Calculated properties

Compound	Case	Method	Remark	Result
model structure 2 for the SiO2-on-Si(111) system	O atom (bonded to 2 Si at 1.62 Å with an angle of 156°; 5.4 Å into the amorphous SiO2 from the interface) in a stack	PBEsol ΔSCF on HSE06 geometries	atoms' shifts narrowly missed their lab check; one small model of the interface	O 1s binding energy shift relative to the average inside the amorphous SiO2 0.09 eV; O 1s XPS shift (initial-state part, referenced to the average peak position inside the amorphous SiO2 film) 0.04 eV; ΔBE(O 1s) from final-state screening (vs. a-SiO2 interior average) 0.05 eV
Al2O3 on In3GaZn2O8 (both amorphous)	O atom (bonded to 1 Ga at 1.86 Å, 1 Zn at 1.98 Å and 1 In at 2.12 Å; 1.1 Å into the amorphous In3GaZn2O8 from the interface) in a stack	HSE06 ΔSCF	atoms' shifts narrowly missed their lab check; one small model of the interface	O 1s binding energy shift relative to the average inside the amorphous In3GaZn2O8 0.10 eV
amorphous InGaZnO4 with a low mass density of 5.53 g cm⁻³	O atom (of a hydroxyl; neighbours Zn at 1.94 Å (which has 4 O), Ga at 2.02 Å (5 O); H at 0.964 Å; 0.96 Å from the defect) at interstitial H (charge -1; as a hydroxyl; nearest metals Zn at 2.4 Å, Zn at 2.4 Å, Ga at 2.5 Å, In at 2.9 Å and Ga at 2.9 Å)	HSE06 ΔSCF on r²SCAN geometries	a learned potential made the glass; metals trap two of the electrons, and in HSE06 such forms are almost never as stable as charge +1; includes a lasting rearrangement of the glass; without the cell's charged background, about 0.2 eV higher per unit of positive charge	O 1s core-level shift (CLS) from the mean O binding energy in the pristine film 1.20 eV
amorphous In-Ga oxide (In:Ga = 1:1)	O atom (neighbours Ga at 1.82 Å (which has 4 O), In at 2.03 Å (6 O), In at 2.16 Å (6 O)), defect-free, quenched sample 4	LAK ΔSCF on r²SCAN geometries	not checked against measurements; a learned potential made the glass	O 1s core-level shift (CLS) from the mean O binding energy in the pristine film -0.07 eV